DFT results

tetragonal AlNb₄B(101) surface in #124, 7.7 Å thick film; vdW-DF2; work function Φ 4.15 eV
rhombohedral Zn₇Ta₆(101̄1) surface in #166, 12.8 Å thick film; r2SCAN+SOC (remark: doubtful: it includes the strain energy of another functional's geometry); surface energy 2.60 J/m²